DFT (PBEsol) run on Mo2P (space group I4/mcm), on the lattice of Mo2B finished: average DOS within approximately ±0.2 eV of the Fermi level = 0.588 states/eV per atom
optB88-vdW run on 1T-TiTe2 (space group P-3m1), -1% biaxial strain in the (11-20) plane finished: average DOS within approximately ±0.2 eV of the Fermi level = 0.497 states/eV per atom, average band velocity magnitude at EF = 3.654 10⁵ m/s, E_strained − E_unstrained = 1.185 meV per atom, avg. in-plane stress (+ = tension) = -0.711 GPa